Computed values

Within PBEsol, Li6TlPo (R-3m) is found to have a resistivity of a square wire of width 8 nm at 300 K of 63.2 micro-ohm cm. Within PBEsol, Ca2Pd3Si (#166) is found to have a resistivity of a square wire of width 8 nm at 300 K of 20.0 micro-ohm cm. Within PBEsol, hafnium silicon selenide (#129) is found to have a resistivity of a square wire of width 8 nm at 300 K of 53.9 micro-ohm cm. Within PBEsol, TiGePo (P4/nmm) is found to have a resistivity of a square wire of width 8 nm at 300 K of 38.1 micro-ohm cm. Within PBEsol, SrPt3Be2 (#191) is found to have a resistivity of a square wire of width 8 nm at 300 K of 6.7 micro-ohm cm. Within PBEsol, cubic Laves phase LuAl2 (#227) is found to have a resistivity of a square wire of width 8 nm at 300 K of 40.7 micro-ohm cm. Within PBEsol, MgNbNi2Sb2 (P-4m2) is found to have a resistivity of a square wire of width 8 nm at 300 K of 67.3 micro-ohm cm. BaRu2B2 (#139) was studied in PBEsol, where its resistivity of a square wire of width 8 nm at 300 K equals 95.4 micro-ohm cm. Ti4AlC2P (#187) was studied in PBEsol, where its resistivity of a square wire of width 8 nm at 300 K equals 27.5 micro-ohm cm. Within PBEsol, ThOs2 (#227) is found to have a resistivity of a square wire of width 8 nm at 300 K of 121.4 micro-ohm cm. half-Heusler NiZnSb was studied in PBEsol, where its resistivity of a square wire of width 8 nm at 300 K equals 17.1 micro-ohm cm. Mg2PdAg (Fm-3m) was studied in PBEsol, where its resistivity of a square wire of width 8 nm at 300 K equals 13.3 micro-ohm cm. 211 MAX phase Ta2AlC was studied in PBEsol, where its resistivity of a square wire of width 8 nm at 300 K equals 18.1 micro-ohm cm. Within PBEsol, h-ZrRuAs is found to have a resistivity of a square wire of width 8 nm at 300 K of 76.2 micro-ohm cm. TiGe (#62) was studied in PBEsol, where its resistivity of a square wire of width 8 nm at 300 K equals 71.7 micro-ohm cm. Within PBEsol, Zr5Pb3Se (#193) is found to have a resistivity of a square wire of width 8 nm at 300 K of 49.8 micro-ohm cm. Pd3In4 (#123) was studied in PBEsol, where its resistivity of a square wire of width 8 nm at 300 K equals 24.0 micro-ohm cm. Within PBEsol, rock-salt ThN (Fm-3m) is found to have a resistivity of a square wire of width 8 nm at 300 K of 21.5 micro-ohm cm. Within PBEsol, CuCo2S4 (Fd-3m) is found to have a resistivity of a square wire of width 8 nm at 300 K of 164.3 micro-ohm cm. Within PBEsol, BaAgSn3 (I4mm) is found to have a resistivity of a square wire of width 8 nm at 300 K of 30.0 micro-ohm cm. Within PBEsol, AcRu2Ge2 (I4/mmm) is found to have a resistivity of a square wire of width 8 nm at 300 K of 19.1 micro-ohm cm. Within PBEsol, ZrCu2Be3 (#191) is found to have a resistivity of a square wire of width 8 nm at 300 K of 17.6 micro-ohm cm. Within PBEsol, SrCuSi (#194) is found to have a resistivity of a square wire of width 8 nm at 300 K of 24.3 micro-ohm cm. Li3PtSi (#160) was studied in PBEsol, where its resistivity of a square wire of width 8 nm at 300 K equals 19.2 micro-ohm cm. Within PBEsol, HfTiO (P3m1) is found to have a resistivity of a square wire of width 8 nm at 300 K of 23.8 micro-ohm cm. Zr3Bi (#223) was studied in PBEsol, where its resistivity of a square wire of width 8 nm at 300 K equals 119.1 micro-ohm cm. MgRh2Sn (Fm-3m) was studied in PBEsol, where its resistivity of a square wire of width 8 nm at 300 K equals 39.3 micro-ohm cm. Within PBEsol, CaRu2As2 (#139) is found to have a resistivity of a square wire of width 8 nm at 300 K of 29.2 micro-ohm cm. Within PBEsol, Li2TaH5 (#166) is found to have a resistivity of a square wire of width 8 nm at 300 K of 63.7 micro-ohm cm. Mg2TiB6 (#191) was studied in PBEsol, where its resistivity of a square wire of width 8 nm at 300 K equals 20.0 micro-ohm cm. Within PBEsol, ScCuSn (#186) is found to have a resistivity of a square wire of width 8 nm at 300 K of 50.5 micro-ohm cm. Within PBEsol, AlB2-type LuB2 (P6/mmm) is found to have a resistivity of a square wire of width 8 nm at 300 K of 19.7 micro-ohm cm.